Simulation summary

1. Mo(111) slab, 12.8 Å thick: DFT-LDA (remark: doubtful: the pseudopotential, basis or grid may have caused an error) E_vac − EF 3.66 eV; vs expt.: work function 4.3 eV (single crystal, (111) face, thermionic emission)
2. CoFe (R-3m), (10-10) surface, 5.7 Å film: DFT (PBEsol) E_vac − EF 4.65 eV
3. MgAgN(010) slab (No. 62), 5.4 Å thick: DFT (PBEsol) E_vac − EF 4.40 eV
4. AlRu, slab cut parallel to the (110) plane, with a thickness of about 8 Å: DFT-LDA E_vac − EF 4.95 eV
5. Ir2Ni, slab cut parallel to the (0001) plane, ~13 Å thick ({111} of the parent cubic lattice): r2SCAN meta-GGA (remark: doubtful) E_vac − EF 5.48 eV
6. CoPdNiSi6(100) slab (No. 44), 3.8 Å thick: DFT (PBEsol) E_vac − EF 4.65 eV
7. MgAg (R-3m), (10-10) surface, 4.3 Å film: DFT (PBEsol) E_vac − EF 3.78 eV
8. Ag2CuSn(100) slab (No. 31), 4.6 Å thick: r2SCAN meta-GGA E_vac − EF 4.48 eV
9. Pt2Si3(0001) slab (No. 194), 6.0 Å thick: rev-vdW-DF2 E_vac − EF 4.42 eV
10. Hf3TiN2(010) slab (No. 38), 3.7 Å thick: revPBE E_vac − EF 3.18 eV
11. Ni2AgSn(110) slab (No. 225), 8.6 Å thick: BLYP E_vac − EF 4.13 eV
12. AuCu I(110) slab, 12.1 Å thick: PBE+D3(BJ) E_vac − EF 4.86 eV